First-principles data

| Compound | Symmetry | Functional | Remark | Formation energy from the elements [eV atom⁻¹] |
|---|---|---|---|---|
| monoclinic Ag2 Cu2 Ni3 | C2/m | hybrid DFT (HSE06) | doubtful: it relaxed to a cell whose proportions differ from the given one's by over 8% | 0.07 |